Relaxed structures from a DFT study of the reaction O-H* + WCl6 → O-WCl5* + HCl (first ligand exchange) on hydroxylated α-Al2O3(0001), with 15.3 bridging OH per nm²

They can include metastable forms, forms that only their symmetry keeps from distorting, and reference structures, such as a clean host or a free molecule. Many lattices were held, and may come from another functional. Learned potentials proposed many of the starting structures, and made any amorphous part.

A slab (49 Al, 6 Cl, 21 H, 84 O and 1 W atoms), relaxed in r2SCAN+rVV10 with the first 35 atoms held:
161
Lattice="12.5758 0 0 -6.2879 10.891 0 0 0 25" pbc="T T F"
Al 0.001 0 6
Al 8.085 1.556 6
Al 3.594 3.112 6
Al -0.897 4.668 6
Al 7.187 6.224 6
Al 2.696 7.78 6
Al -1.796 9.335 6
O 11.002 0.59 6.137
O 1.299 1.069 6.137
O 3.871 1.453 6.137
O 6.511 2.146 6.137
O 9.383 2.625 6.137
O -0.621 3.009 6.137
O 2.019 3.702 6.137
O 4.892 4.181 6.137
O 7.464 4.565 6.137
O -2.472 5.258 6.137
O 0.401 5.737 6.137
O 2.972 6.121 6.137
O 5.612 6.814 6.137
O -4.091 7.293 6.137
O -1.519 7.677 6.137
O 1.121 8.369 6.137
O 3.994 8.848 6.137
O 6.565 9.233 6.137
O -3.37 9.925 6.137
O -0.498 10.404 6.137
O 2.074 10.788 6.137
Al 5.39 1.038 7.002
Al 0.899 2.594 7.002
Al 8.984 4.149 7.002
Al 4.492 5.705 7.002
Al 0.001 7.261 7.002
Al -4.49 8.817 7.002
Al 3.594 10.373 7.002
Al 2.695 0.514 7.28
Al 10.778 2.072 7.281
Al 6.295 3.631 7.279
Al 1.795 5.189 7.273
Al -2.697 6.743 7.276
Al 5.392 8.299 7.283
Al 0.9 9.856 7.277
O 4.279 0.069 8.276
O 6.789 0.56 8.277
O 9.6 0.928 8.276
O -0.211 1.621 8.28
O 2.295 2.124 8.286
O 5.113 2.493 8.279
O 7.87 3.174 8.277
O 10.379 3.666 8.269
O 0.622 4.044 8.288
O 3.379 4.732 8.279
O 5.884 5.219 8.285
O 8.699 5.596 8.271
O -1.122 6.294 8.262
O 1.4 6.781 8.273
O 4.206 7.15 8.279
O 6.972 7.844 8.278
O -3.094 8.342 8.273
O -0.286 8.714 8.275
O 2.481 9.4 8.278
O 4.992 9.89 8.279
O -4.773 10.27 8.275
Al 3.605 3.114 9.117
Al -0.92 4.668 9.139
Al 2.695 7.782 9.145
Al 8.093 1.553 9.159
Al 7.195 6.219 9.158
Al -1.805 9.34 9.156
Al -6.284 10.887 9.157
Al 5.41 1.025 9.609
Al 0.89 2.587 9.615
Al 8.973 4.142 9.616
Al 4.507 5.704 9.613
Al -0.022 7.292 9.584
Al -4.49 8.812 9.611
Al 3.596 10.366 9.616
O 3.865 1.653 10.432
O 0.159 5.648 10.399
O 8.361 0.112 10.459
O 11.191 0.471 10.465
O 1.119 0.967 10.468
O 6.693 2.037 10.471
O 9.203 2.508 10.459
O -0.622 3.234 10.454
O 2.245 3.629 10.501
O 4.682 4.082 10.516
O 7.461 4.785 10.453
O -2.293 5.135 10.459
O 2.977 6.307 10.467
O 5.805 6.702 10.455
O 8.308 7.179 10.454
O -1.527 7.904 10.453
O 1.317 8.241 10.451
O 3.817 8.718 10.466
O 6.571 9.46 10.46
O -3.187 9.813 10.464
O -0.677 10.287 10.461
Al 1.675 5.232 11.229
Al 2.686 0.495 11.413
Al 10.782 2.065 11.4
Al 6.319 3.643 11.441
Al -2.688 6.736 11.395
Al 5.419 8.284 11.388
Al 0.911 9.838 11.397
Al 3.638 3.007 11.64
Al 12.547 0.009 11.734
Al 8.068 1.563 11.727
Al -0.928 4.671 11.724
Al 7.191 6.242 11.73
Al 2.7 7.784 11.722
Al -1.807 9.35 11.726
O 0.687 4.235 12.481
O 1.642 6.563 12.52
O 6.928 0.43 12.589
O 9.611 1.086 12.561
O -0.423 1.536 12.617
O 2.454 2.061 12.574
O 5.105 2.706 12.584
O 7.677 3.076 12.62
O -2.027 3.546 12.614
O 6.074 5.124 12.573
O 8.732 5.764 12.555
O -1.304 6.204 12.599
H -0.581 6.851 12.631
O 4.233 7.273 12.591
O 6.784 7.773 12.595
O -2.943 8.223 12.589
H 7.535 8.389 12.644
O -0.263 8.849 12.558
O 2.272 9.289 12.614
O 5.132 9.75 12.598
O -4.771 10.461 12.583
O -2.223 10.873 12.61
H 4.815 0.594 12.69
H 0.335 2.145 12.654
H 8.416 3.704 12.689
H 3.019 9.909 12.682
H 4.022 5.772 13.107
H 0.834 4.407 13.426
H 7.231 0.205 13.473
H 9.772 1.305 13.481
H 2.703 1.916 13.5
H 5.268 2.85 13.528
H -1.677 3.287 13.472
H 6.259 4.914 13.5
H 8.875 5.94 13.486
H 1.637 6.5 13.487
H 4.379 7.581 13.5
H -2.638 7.973 13.465
H -0.083 9.057 13.478
H 5.464 9.489 13.463
H -4.601 10.688 13.499
O 3.621 4.971 13.633
Cl 3.341 2.486 15.522
Cl 5.846 3.872 15.495
Cl 1.209 4.427 15.536
W 3.604 4.899 15.495
Cl 5.262 6.687 15.468
Cl 2.402 7.05 15.486
Cl 3.646 4.983 17.769

A slab (49 Al, 6 Cl, 21 H, 84 O and 1 W atoms), relaxed in r2SCAN+rVV10 with the first 35 atoms held:
161
Lattice="12.5758 0 0 -6.2879 10.891 0 0 0 25" pbc="T T F"
Al 0.001 0 6
Al 8.085 1.556 6
Al 3.594 3.112 6
Al -0.897 4.668 6
Al 7.187 6.224 6
Al 2.696 7.78 6
Al -1.796 9.335 6
O 11.002 0.59 6.137
O 1.299 1.069 6.137
O 3.871 1.453 6.137
O 6.511 2.146 6.137
O 9.383 2.625 6.137
O -0.621 3.009 6.137
O 2.019 3.702 6.137
O 4.892 4.181 6.137
O 7.464 4.565 6.137
O -2.472 5.258 6.137
O 0.401 5.737 6.137
O 2.972 6.121 6.137
O 5.612 6.814 6.137
O -4.091 7.293 6.137
O -1.519 7.677 6.137
O 1.121 8.369 6.137
O 3.994 8.848 6.137
O 6.565 9.233 6.137
O -3.37 9.925 6.137
O -0.498 10.404 6.137
O 2.074 10.789 6.137
Al 5.391 1.038 7.002
Al 0.899 2.594 7.002
Al 8.984 4.149 7.002
Al 4.492 5.705 7.002
Al 0.001 7.261 7.002
Al -4.491 8.817 7.002
Al 3.594 10.373 7.002
Al 2.696 0.519 7.279
Al 10.78 2.075 7.278
Al 6.289 3.631 7.278
Al 1.797 5.186 7.278
Al -2.694 6.743 7.278
Al 5.39 8.299 7.278
Al 0.899 9.854 7.278
O 4.276 0.067 8.278
O 6.788 0.56 8.276
O 9.598 0.932 8.277
O -0.215 1.622 8.278
O 2.296 2.115 8.276
O 5.107 2.488 8.277
O 7.869 3.178 8.278
O 10.38 3.671 8.275
O 0.615 4.043 8.276
O 3.378 4.734 8.278
O 5.889 5.227 8.276
O 8.699 5.6 8.276
O -1.114 6.29 8.277
O 1.398 6.783 8.274
O 4.208 7.156 8.276
O 6.971 7.846 8.278
O -3.093 8.339 8.275
O -0.283 8.712 8.275
O 2.48 9.402 8.277
O 4.991 9.895 8.275
O -4.774 10.267 8.277
Al 8.085 1.555 9.15
Al -0.898 4.666 9.148
Al 7.188 6.223 9.149
Al 2.696 7.779 9.147
Al -1.796 9.335 9.149
Al 0.001 -0.001 9.15
Al 3.595 3.11 9.151
Al 5.388 1.04 9.607
Al 0.896 2.593 9.607
Al 8.979 4.149 9.607
Al 4.49 5.705 9.607
Al -0.003 7.262 9.605
Al -4.494 8.819 9.607
Al 3.591 10.375 9.607
O 8.359 0.121 10.458
O 11.187 0.479 10.463
O 1.112 0.963 10.462
O 3.869 1.679 10.459
O 6.696 2.035 10.462
O 9.196 2.519 10.462
O -0.623 3.233 10.458
O 2.204 3.59 10.463
O 4.705 4.075 10.462
O 7.461 4.789 10.459
O -2.288 5.145 10.46
O 0.214 5.631 10.458
O 2.969 6.345 10.456
O 5.797 6.702 10.463
O 8.297 7.187 10.46
O -1.523 7.901 10.456
O 1.307 8.259 10.46
O 3.807 8.743 10.46
O 6.563 9.457 10.458
O -3.185 9.814 10.462
O -0.686 10.298 10.459
Al 2.697 0.518 11.385
Al 10.781 2.073 11.384
Al 6.29 3.629 11.385
Al 1.798 5.184 11.382
Al -2.696 6.742 11.379
Al 5.393 8.297 11.383
Al 0.897 9.853 11.38
Al 12.555 0.02 11.718
Al 8.063 1.576 11.718
Al 3.572 3.133 11.718
Al -0.919 4.685 11.713
Al 7.164 6.244 11.717
Al 2.675 7.797 11.713
Al -1.818 9.355 11.717
O 6.934 0.442 12.595
H 4.825 0.598 12.647
O 9.605 1.098 12.561
O -0.424 1.542 12.622
O 2.447 1.999 12.603
H 0.331 2.157 12.645
O 5.113 2.656 12.563
O 7.662 3.097 12.623
O -2.044 3.556 12.604
H 8.416 3.712 12.646
O 0.621 4.213 12.563
O 3.168 4.655 12.622
O 6.04 5.111 12.604
H 3.919 5.275 12.649
O 8.707 5.768 12.56
O -1.319 6.214 12.607
O 1.546 6.668 12.595
H -0.566 6.833 12.619
O 4.216 7.322 12.557
O 6.763 7.765 12.621
O -2.944 8.222 12.601
H 7.517 8.381 12.643
O -0.275 8.875 12.554
O 2.274 9.319 12.619
O 5.14 9.777 12.603
O -4.767 10.434 12.56
O -2.219 10.876 12.623
H 3.026 9.938 12.652
H 7.307 0.158 13.434
H 2.84 1.715 13.433
H -1.649 3.269 13.432
H 6.433 4.828 13.435
H 1.93 6.395 13.434
H -2.553 7.945 13.435
H 5.529 9.493 13.435
H 9.774 1.346 13.471
H 5.281 2.912 13.47
H 0.794 4.473 13.469
H 8.872 6.03 13.467
H 4.376 7.582 13.465
H -0.095 9.106 13.467
H -4.596 10.683 13.469
Cl -0.324 6.723 15.498
Cl 2.865 7.242 15.736
Cl 0.805 9.759 15.747
W 1.019 7.826 16.98
Cl 1.238 5.91 18.216
Cl -0.817 8.42 18.215
Cl 2.38 8.934 18.456

A slab (49 Al, 6 Cl, 21 H, 84 O and 1 W atoms), relaxed in r2SCAN+rVV10 with the first 35 atoms held:
161
Lattice="12.5758 0 0 -6.2879 10.891 0 0 0 25" pbc="T T F"
Al 0.001 0 6
Al 8.085 1.556 6
Al 3.594 3.112 6
Al -0.897 4.668 6
Al 7.187 6.224 6
Al 2.696 7.78 6
Al -1.796 9.335 6
O 11.002 0.59 6.137
O 1.299 1.069 6.137
O 3.871 1.453 6.137
O 6.511 2.146 6.137
O 9.383 2.625 6.137
O -0.621 3.009 6.137
O 2.019 3.702 6.137
O 4.892 4.181 6.137
O 7.464 4.565 6.137
O -2.472 5.258 6.137
O 0.401 5.737 6.137
O 2.972 6.121 6.137
O 5.612 6.814 6.137
O -4.091 7.293 6.137
O -1.519 7.677 6.137
O 1.121 8.369 6.137
O 3.994 8.848 6.137
O 6.565 9.233 6.137
O -3.37 9.925 6.137
O -0.498 10.404 6.137
O 2.074 10.789 6.137
Al 5.391 1.038 7.002
Al 0.899 2.594 7.002
Al 8.984 4.149 7.002
Al 4.492 5.705 7.002
Al 0.001 7.261 7.002
Al -4.491 8.817 7.002
Al 3.594 10.373 7.002
Al 2.696 0.519 7.279
Al 10.78 2.075 7.279
Al 6.289 3.631 7.278
Al 1.798 5.187 7.278
Al -2.694 6.743 7.278
Al 5.39 8.299 7.278
Al 0.899 9.855 7.278
O 4.276 0.067 8.277
O 6.788 0.56 8.276
O 9.598 0.932 8.277
O -0.215 1.623 8.279
O 2.296 2.115 8.276
O 5.107 2.488 8.277
O 7.869 3.179 8.279
O 10.381 3.671 8.275
O 0.616 4.044 8.276
O 3.378 4.734 8.279
O 5.889 5.227 8.276
O 8.7 5.599 8.277
O -1.113 6.29 8.277
O 1.398 6.783 8.275
O 4.208 7.155 8.277
O 6.97 7.846 8.278
O -3.094 8.338 8.274
O -0.282 8.711 8.276
O 2.48 9.402 8.278
O 4.991 9.895 8.276
O -4.774 10.267 8.276
Al 0.002 -0.001 9.15
Al -0.897 4.666 9.147
Al 2.697 7.778 9.148
Al -1.796 9.335 9.147
Al 8.086 1.555 9.15
Al 3.595 3.11 9.151
Al 7.187 6.223 9.15
Al 5.388 1.039 9.607
Al 0.897 2.593 9.607
Al 8.979 4.15 9.607
Al 4.49 5.705 9.608
Al -0.002 7.262 9.605
Al -4.494 8.819 9.606
Al 3.591 10.374 9.607
O 8.36 0.122 10.459
O 11.187 0.478 10.463
O 1.112 0.963 10.461
O 3.869 1.678 10.459
O 6.696 2.034 10.464
O 9.197 2.52 10.462
O -0.623 3.234 10.458
O 2.205 3.589 10.463
O 4.705 4.075 10.463
O 7.461 4.789 10.46
O -2.287 5.145 10.461
O 0.215 5.631 10.46
O 2.97 6.345 10.459
O 5.797 6.701 10.463
O 8.296 7.186 10.459
O -1.522 7.901 10.453
O 1.307 8.257 10.463
O 3.808 8.742 10.461
O 6.563 9.457 10.458
O -3.185 9.814 10.459
O -0.685 10.299 10.459
Al 2.697 0.517 11.383
Al 10.781 2.073 11.382
Al 6.29 3.629 11.386
Al 1.799 5.184 11.382
Al -2.697 6.743 11.377
Al 5.393 8.297 11.383
Al 0.899 9.854 11.381
Al 12.555 0.02 11.717
Al 8.063 1.576 11.719
Al 3.572 3.131 11.718
Al -0.917 4.685 11.712
Al 7.165 6.242 11.719
Al 2.676 7.798 11.715
Al -1.818 9.354 11.713
O 6.937 0.441 12.603
O 9.606 1.101 12.563
O -0.423 1.543 12.621
O 2.447 1.998 12.603
H 0.332 2.156 12.643
O 5.113 2.655 12.563
O 7.661 3.097 12.624
O -2.041 3.558 12.606
H 8.415 3.714 12.647
O 0.623 4.213 12.561
O 3.168 4.654 12.623
O 6.04 5.11 12.605
H 3.923 5.269 12.646
O 8.709 5.768 12.563
O -1.316 6.217 12.603
O 1.551 6.667 12.606
H -0.566 6.838 12.635
O 4.215 7.323 12.561
O 6.764 7.765 12.621
O -2.948 8.221 12.59
H 7.519 8.379 12.642
O -0.274 8.876 12.553
O 2.278 9.326 12.611
O 5.142 9.778 12.603
H 3.031 9.944 12.637
O -4.767 10.435 12.56
O -2.22 10.873 12.622
H 4.823 0.596 12.65
H 7.315 0.157 13.44
H 2.839 1.714 13.434
H -1.641 3.27 13.432
H 6.434 4.826 13.435
H 1.944 6.378 13.434
H -2.572 7.956 13.434
H 5.538 9.492 13.431
H 9.775 1.368 13.467
H 5.282 2.909 13.471
H 0.799 4.465 13.469
H 8.879 6.024 13.47
H 4.388 7.568 13.471
H -0.123 9.123 13.467
H -4.595 10.685 13.469
Cl 1.527 8.404 15.535
Cl -0.502 5.883 15.552
Cl -1.682 8.916 15.643
W -0.173 7.699 16.898
Cl 1.327 6.523 18.172
Cl 0.135 9.533 18.242
Cl -1.885 6.997 18.255

A slab (49 Al, 6 Cl, 21 H, 84 O and 1 W atoms), relaxed in r2SCAN+rVV10 with the first 35 atoms held:
161
Lattice="12.5758 0 0 -6.2879 10.891 0 0 0 25" pbc="T T F"
Al 0.001 0 6
Al 8.085 1.556 6
Al 3.594 3.112 6
Al -0.897 4.668 6
Al 7.187 6.224 6
Al 2.696 7.78 6
Al -1.796 9.335 6
O 11.002 0.59 6.137
O 1.299 1.069 6.137
O 3.871 1.453 6.137
O 6.511 2.146 6.137
O 9.383 2.625 6.137
O -0.621 3.009 6.137
O 2.019 3.702 6.137
O 4.892 4.181 6.137
O 7.464 4.565 6.137
O -2.472 5.258 6.137
O 0.401 5.737 6.137
O 2.972 6.121 6.137
O 5.612 6.814 6.137
O -4.091 7.293 6.137
O -1.519 7.677 6.137
O 1.121 8.369 6.137
O 3.994 8.848 6.137
O 6.565 9.233 6.137
O -3.37 9.925 6.137
O -0.498 10.404 6.137
O 2.074 10.788 6.137
Al 5.39 1.038 7.002
Al 0.899 2.594 7.002
Al 8.984 4.149 7.002
Al 4.492 5.705 7.002
Al 0.001 7.261 7.002
Al -4.49 8.817 7.002
Al 3.594 10.373 7.002
Al 2.695 0.519 7.278
Al 10.78 2.075 7.279
Al 6.289 3.631 7.278
Al 1.797 5.187 7.278
Al -2.694 6.742 7.279
Al 5.391 8.299 7.279
Al 0.899 9.854 7.278
O 4.276 0.066 8.278
O 6.788 0.559 8.276
O 9.599 0.932 8.278
O -0.215 1.622 8.279
O 2.296 2.115 8.275
O 5.107 2.488 8.276
O 7.869 3.178 8.278
O 10.381 3.671 8.276
O 0.615 4.044 8.276
O 3.378 4.734 8.277
O 5.889 5.227 8.276
O 8.7 5.6 8.277
O -1.114 6.291 8.278
O 1.398 6.783 8.276
O 4.209 7.155 8.278
O 6.971 7.846 8.279
O -3.094 8.338 8.276
O -0.283 8.711 8.277
O 2.48 9.402 8.279
O 4.991 9.894 8.277
O -4.774 10.267 8.277
Al 3.594 3.111 9.146
Al -0.897 4.667 9.149
Al -1.795 9.334 9.149
Al -6.287 10.889 9.15
Al 8.087 1.555 9.15
Al 7.188 6.222 9.151
Al 2.696 7.779 9.15
Al 5.389 1.038 9.606
Al 0.895 2.594 9.607
Al 8.981 4.15 9.607
Al 4.49 5.707 9.606
Al -0.002 7.263 9.606
Al -4.494 8.817 9.607
Al 3.591 10.373 9.609
O 8.36 0.122 10.46
O 11.187 0.478 10.465
O 1.112 0.963 10.461
O 3.868 1.677 10.454
O 6.697 2.034 10.462
O 9.197 2.52 10.462
O -0.623 3.234 10.458
O 2.205 3.591 10.46
O 4.705 4.076 10.459
O 7.462 4.79 10.458
O -2.287 5.146 10.462
O 0.212 5.633 10.458
O 2.97 6.345 10.459
O 5.797 6.701 10.465
O 8.298 7.187 10.462
O -1.521 7.901 10.459
O 1.306 8.257 10.464
O 3.807 8.742 10.464
O 6.564 9.457 10.461
O -3.186 9.812 10.463
O -0.684 10.298 10.461
Al 2.696 0.516 11.38
Al 10.782 2.073 11.385
Al 6.291 3.63 11.382
Al 1.794 5.187 11.377
Al -2.693 6.741 11.384
Al 5.392 8.297 11.385
Al 0.901 9.853 11.386
Al 12.555 0.02 11.719
Al 8.064 1.576 11.718
Al 3.574 3.127 11.71
Al -0.922 4.688 11.716
Al 7.165 6.244 11.719
Al 2.674 7.8 11.719
Al -1.817 9.352 11.716
O 6.937 0.444 12.604
H 4.825 0.605 12.635
O 9.605 1.1 12.563
O -0.421 1.542 12.623
O 2.452 1.997 12.597
H 0.333 2.158 12.644
O 5.116 2.656 12.551
O 7.661 3.098 12.622
O -2.042 3.554 12.605
H 8.416 3.714 12.646
O 0.623 4.215 12.555
O 3.173 4.654 12.611
O 6.042 5.109 12.603
H 3.927 5.272 12.637
O 8.707 5.766 12.561
O -1.322 6.209 12.621
O 1.55 6.664 12.603
H -0.567 6.825 12.645
O 4.214 7.321 12.566
O 6.763 7.764 12.624
O -2.943 8.222 12.603
H 7.518 8.379 12.647
O -0.276 8.879 12.563
O 2.271 9.321 12.624
O 5.144 9.777 12.606
H 3.025 9.937 12.647
O -4.766 10.438 12.566
O -2.216 10.878 12.614
H 7.329 0.164 13.437
H 2.846 1.717 13.429
H -1.646 3.271 13.433
H 6.434 4.815 13.431
H 1.941 6.381 13.435
H -2.55 7.938 13.433
H 5.543 9.492 13.433
H 9.772 1.358 13.47
H 5.284 2.888 13.466
H 0.788 4.482 13.46
H 8.876 6.017 13.47
H 4.377 7.589 13.472
H -0.109 9.136 13.47
H -4.601 10.708 13.471
Cl 4.384 4.677 15.512
Cl 4.317 1.44 15.596
Cl 1.537 3.114 15.564
W 3.415 3.125 16.883
Cl 5.285 3.099 18.212
Cl 2.526 4.808 18.158
Cl 2.446 1.559 18.252

A slab (49 Al, 6 Cl, 21 H, 84 O and 1 W atoms), relaxed in r2SCAN+rVV10 with the first 35 atoms held:
161
Lattice="12.5758 0 0 -6.2879 10.891 0 0 0 25" pbc="T T F"
Al 0.001 0 6
Al 8.085 1.556 6
Al 3.594 3.112 6
Al -0.897 4.668 6
Al 7.187 6.224 6
Al 2.696 7.78 6
Al -1.796 9.335 6
O 11.002 0.59 6.137
O 1.299 1.069 6.137
O 3.871 1.453 6.137
O 6.511 2.146 6.137
O 9.383 2.625 6.137
O -0.621 3.009 6.137
O 2.019 3.702 6.137
O 4.892 4.181 6.137
O 7.464 4.565 6.137
O -2.472 5.258 6.137
O 0.401 5.737 6.137
O 2.972 6.121 6.137
O 5.612 6.814 6.137
O -4.091 7.293 6.137
O -1.519 7.677 6.137
O 1.121 8.369 6.137
O 3.994 8.848 6.137
O 6.565 9.233 6.137
O -3.37 9.925 6.137
O -0.498 10.404 6.137
O 2.074 10.789 6.137
Al 5.391 1.038 7.002
Al 0.899 2.594 7.002
Al 8.984 4.149 7.002
Al 4.492 5.705 7.002
Al 0.001 7.261 7.002
Al -4.491 8.817 7.002
Al 3.594 10.373 7.002
Al 2.695 0.519 7.278
Al 10.78 2.075 7.279
Al 6.289 3.631 7.278
Al 1.797 5.187 7.278
Al -2.694 6.742 7.278
Al 5.39 8.299 7.279
Al 0.899 9.854 7.278
O 4.276 0.066 8.278
O 6.788 0.559 8.276
O 9.599 0.932 8.277
O -0.215 1.622 8.278
O 2.296 2.115 8.275
O 5.108 2.488 8.275
O 7.869 3.178 8.278
O 10.381 3.671 8.276
O 0.615 4.044 8.276
O 3.378 4.734 8.277
O 5.889 5.227 8.276
O 8.7 5.599 8.277
O -1.114 6.29 8.277
O 1.398 6.783 8.276
O 4.209 7.155 8.278
O 6.971 7.846 8.279
O -3.094 8.338 8.276
O -0.282 8.711 8.277
O 2.479 9.402 8.279
O 4.991 9.894 8.277
O -4.774 10.267 8.277
Al 3.595 3.11 9.145
Al -0.897 4.667 9.148
Al -1.796 9.334 9.148
Al -6.287 10.889 9.149
Al 8.087 1.555 9.15
Al 7.188 6.222 9.151
Al 2.696 7.779 9.15
Al 5.39 1.038 9.606
Al 0.895 2.594 9.606
Al 8.981 4.15 9.607
Al 4.49 5.707 9.605
Al -0.002 7.263 9.606
Al -4.494 8.816 9.607
Al 3.591 10.374 9.608
O 8.36 0.122 10.46
O 11.188 0.478 10.464
O 1.112 0.963 10.46
O 3.868 1.676 10.453
O 6.697 2.034 10.461
O 9.197 2.52 10.462
O -0.623 3.234 10.458
O 2.205 3.59 10.46
O 4.705 4.075 10.459
O 7.462 4.79 10.458
O -2.287 5.146 10.462
O 0.212 5.633 10.458
O 2.97 6.345 10.459
O 5.797 6.701 10.465
O 8.298 7.187 10.462
O -1.522 7.901 10.458
O 1.306 8.257 10.464
O 3.807 8.742 10.463
O 6.564 9.457 10.46
O -3.186 9.812 10.461
O -0.684 10.298 10.461
Al 2.696 0.516 11.378
Al 10.782 2.073 11.384
Al 6.291 3.63 11.382
Al 1.794 5.187 11.377
Al -2.694 6.74 11.384
Al 5.392 8.297 11.385
Al 0.901 9.853 11.385
Al 12.556 0.02 11.718
Al 8.064 1.576 11.718
Al 3.575 3.127 11.71
Al -0.921 4.688 11.716
Al 7.165 6.244 11.719
Al 2.674 7.8 11.719
Al -1.817 9.351 11.715
O 6.937 0.444 12.603
H 4.826 0.605 12.632
O 9.605 1.1 12.562
O -0.421 1.542 12.623
O 2.453 1.996 12.596
H 0.333 2.158 12.645
O 5.116 2.655 12.551
O 7.661 3.098 12.622
O -2.043 3.554 12.604
H 8.416 3.713 12.645
O 0.623 4.215 12.555
O 3.174 4.654 12.61
O 6.042 5.109 12.603
H 3.927 5.273 12.636
O 8.707 5.766 12.561
O -1.322 6.209 12.621
O 1.55 6.664 12.603
H -0.568 6.826 12.644
O 4.214 7.321 12.566
O 6.763 7.764 12.623
O -2.943 8.222 12.602
H 7.517 8.38 12.647
O -0.276 8.879 12.562
O 2.271 9.321 12.623
O 5.144 9.777 12.605
H 3.024 9.938 12.646
O -4.766 10.438 12.564
O -2.215 10.878 12.611
H 7.325 0.164 13.437
H 2.849 1.713 13.426
H -1.648 3.271 13.434
H 6.435 4.814 13.43
H 1.94 6.382 13.435
H -2.554 7.939 13.434
H 5.541 9.493 13.433
H 9.774 1.354 13.47
H 5.285 2.886 13.466
H 0.787 4.483 13.461
H 8.878 6.013 13.47
H 4.379 7.589 13.471
H -0.107 9.131 13.47
H -4.6 10.706 13.469
Cl 1.525 3.069 15.544
Cl 4.398 4.589 15.496
Cl 4.282 1.354 15.581
W 3.401 3.051 16.865
Cl 2.536 4.752 18.134
Cl 2.405 1.501 18.232
Cl 5.267 2.999 18.199

A slab (49 Al, 5 Cl, 20 H, 84 O and 1 W atoms), relaxed in r2SCAN+rVV10 with the first 35 atoms held:
159
Lattice="12.5758 0 0 -6.2879 10.891 0 0 0 25" pbc="T T F"
Al 0.001 0 6
Al 8.085 1.556 6
Al 3.594 3.112 6
Al -0.897 4.668 6
Al 7.187 6.224 6
Al 2.696 7.78 6
Al -1.796 9.335 6
O 11.002 0.59 6.137
O 1.299 1.069 6.137
O 3.871 1.453 6.137
O 6.511 2.146 6.137
O 9.383 2.625 6.137
O -0.621 3.009 6.137
O 2.019 3.702 6.137
O 4.892 4.181 6.137
O 7.464 4.565 6.137
O -2.472 5.258 6.137
O 0.401 5.737 6.137
O 2.972 6.121 6.137
O 5.612 6.814 6.137
O -4.091 7.293 6.137
O -1.519 7.677 6.137
O 1.121 8.369 6.137
O 3.994 8.848 6.137
O 6.565 9.233 6.137
O -3.37 9.925 6.137
O -0.498 10.404 6.137
O 2.074 10.789 6.137
Al 5.391 1.038 7.002
Al 0.899 2.594 7.002
Al 8.984 4.149 7.002
Al 4.492 5.705 7.002
Al 0.001 7.261 7.002
Al -4.491 8.817 7.002
Al 3.594 10.373 7.002
Al 2.695 0.516 7.281
Al 10.779 2.071 7.279
Al 6.292 3.63 7.279
Al 1.798 5.188 7.275
Al -2.697 6.743 7.275
Al 5.391 8.299 7.281
Al 0.901 9.856 7.276
O 4.279 0.071 8.279
O 6.789 0.559 8.276
O 9.6 0.93 8.276
O -0.212 1.623 8.278
O 2.296 2.125 8.292
O 5.113 2.495 8.285
O 7.87 3.174 8.279
O 10.378 3.666 8.27
O 0.623 4.045 8.29
O 3.381 4.726 8.283
O 5.884 5.216 8.286
O 8.697 5.595 8.274
O -1.122 6.293 8.263
O 1.398 6.782 8.272
O 4.207 7.149 8.275
O 6.973 7.844 8.274
O -3.092 8.34 8.271
O -0.284 8.714 8.276
O 2.477 9.401 8.274
O 4.993 9.893 8.274
O -4.771 10.269 8.274
Al 3.606 3.11 9.144
Al -0.918 4.667 9.134
Al 8.092 1.55 9.156
Al 7.191 6.223 9.152
Al 2.697 7.786 9.151
Al -1.802 9.339 9.152
Al -6.283 10.887 9.158
Al 5.405 1.027 9.612
Al 0.892 2.583 9.614
Al 8.97 4.141 9.611
Al 4.502 5.708 9.608
Al -0.014 7.291 9.583
Al -4.489 8.814 9.607
Al 3.598 10.369 9.613
O 3.868 1.668 10.445
O 0.158 5.649 10.407
O 2.967 6.302 10.444
O 5.814 6.702 10.447
O 8.313 7.178 10.448
O 3.812 8.728 10.444
O 8.364 0.113 10.46
O 11.193 0.476 10.462
O 1.118 0.961 10.46
O 6.698 2.035 10.465
O 9.2 2.513 10.463
O -0.622 3.235 10.454
O 2.237 3.625 10.519
O 4.673 4.093 10.536
O 7.457 4.785 10.463
O -2.297 5.134 10.46
O -1.522 7.9 10.453
O 1.319 8.227 10.465
O 6.574 9.462 10.453
O -3.178 9.808 10.458
O -0.669 10.286 10.464
Al 1.68 5.226 11.223
Al 2.694 0.49 11.398
Al 10.781 2.062 11.394
Al 6.305 3.64 11.416
Al -2.691 6.735 11.384
Al 5.417 8.305 11.392
Al 0.929 9.824 11.393
Al 12.555 0.013 11.738
Al 8.063 1.568 11.727
Al 3.616 3.037 11.709
Al -0.936 4.671 11.714
Al 7.188 6.25 11.718
Al 2.751 7.761 11.734
Al -1.798 9.344 11.717
O 2.436 1.998 12.545
O 5.14 2.649 12.549
O 0.667 4.23 12.493
O 1.733 6.512 12.547
O 6.947 0.417 12.603
O 9.606 1.101 12.564
O -0.418 1.545 12.616
H 0.338 2.158 12.632
O 7.659 3.096 12.62
O -2.031 3.549 12.615
O 6.013 5.153 12.586
O 8.719 5.756 12.556
O -1.306 6.202 12.604
H -0.602 6.872 12.621
O 4.292 7.373 12.554
O 6.809 7.779 12.592
O -2.934 8.217 12.587
H 7.565 8.389 12.624
O -0.257 8.835 12.566
O 2.283 9.27 12.615
O 5.125 9.778 12.576
O -4.761 10.438 12.567
O -2.212 10.858 12.612
H 4.824 0.585 12.666
H 8.41 3.713 12.673
H 4.589 6.465 12.714
H 3.049 9.869 12.682
H 0.774 4.492 13.417
H 5.367 9.415 13.433
H 7.31 0.168 13.458
H 9.781 1.316 13.481
H 2.61 1.821 13.481
H 5.347 2.773 13.483
H -1.657 3.272 13.457
H 6.252 4.909 13.488
H 8.874 5.978 13.476
H 1.636 6.399 13.496
H -2.609 7.964 13.455
H -0.103 9.109 13.472
H -4.585 10.641 13.488
O 3.346 4.297 13.633
W 3.395 4.419 15.384
Cl 5.6 3.635 15.523
Cl 1.157 5.195 15.47
Cl 4.145 6.564 15.482
Cl 2.631 2.195 15.599
Cl 3.323 4.401 17.747
